When a Si atom (in C2H6ClSi; bonded to 2 C and Cl, and to N of the surface) of reacted SiMe3Cl (split into C2H6ClSi (on Ga and N) and CH3 (on Ga)) on GaN(10-10) (clean surface) (at a coverage of 1.01/nm²) is calculated with PBEsol ΔSCF on r2SCAN+rVV10 geometries (remark: its lab check passed, but had no case like this; other products may be lower), the E_B(Si 2p3/2) (adsorbate-free surface E_vac = 0, calibrated to one experimental line) is 106.68 eV. When Rh (space group Fm-3m) (in tension along [111], other stresses relaxed) is calculated with DFT (PBEsol), the σ_true at 1% tensile strain is 5.01 GPa, the σ_true at 2.5% tensile strain is 11.8 GPa, the σ_true at 5% tensile strain is 21.5 GPa and the σ_true at 7.5% tensile strain is 29.0 GPa. We ran r2SCAN+rVV10//rev-vdW-DF2 on Ti2P (space group P-62m, No. 189) (remark: not checked against measurements) and found that its heat of formation at 298 K from solid titanium and black phosphorus, with harmonic phonons is -1.186 eV atom⁻¹. When gaseous Ga(allyl) (name: (allyl)gallium) is calculated with r2SCAN-D4//ωB97X-D3(BJ) (remark: not checked against measurements; more diffuse functions might bind the anion more; the ion is at best metastable), the adiabatic electron affinity (rearranged anion) is 0.12 eV and the vertical detachment energy of the isomerized anion is 0.29 eV. We ran ωB97M-V//ωB97X-D3(BJ) on the gas-phase dissociation Sn(allyl)Cl3⁻ (in loosely held pieces) → SnCl3⁻ + allyl (remark: not checked against measurements) and found that its ΔE_diss(0 K) is 0.17 eV. When Ge–Ge bond cleavage by water in the Ge cluster model GeH2F-GeH3 in the aqueous phase (3 additional explicit water molecules, pure water, associative pathway, not the lowest one found) is calculated with ωB97M-V/C-PCM//B3LYP-D4 (remark: this method missed its lab check; rough, as a constrained structure stands in for a saddle; ωB97M-V's barriers for Ge and SiGe are far above those from measured etch rates), the maximum Gibbs energy rise from the reactants or any minimum to a later transition state at 25 °C is 167.0 kJ mol⁻¹. When the reaction GeH4 → GeH3* + H* on bare Ge(100), with buckled dimers (p(2×2)) (1.28 nm² cell) is calculated with HSE06-D3(BJ)//r2SCAN+rVV10 (remark: r2SCAN+rVV10 missed its lab check on barriers; a lower path may exist), the surface reaction barrier starting from the adsorbed state is 0.74 eV and the ΔE‡ relative to the separated reactants is 0.23 eV. When dissociative electron ionisation of an isolated XeF4 molecule giving neutral XeF3, F⁺ and 2 outgoing electrons is calculated with CCSD(T)//ωB97X-D3(BJ) (remark: not checked against measurements), the thermochemical threshold at 0 K is 19.83 eV.